DFT results

AuHf2Rh2(100) in No. 127, thickness t = 7.4 Å / DFT (PBEsol) / surface energy: 2.02 J/m2
Se3Te2Zn5(11-20) in No. 160, thickness t = 8.2 Å / r²SCAN+SOC (remark: doubtful: it includes the strain energy of another functional's geometry) / surface energy: 0.31 J/m2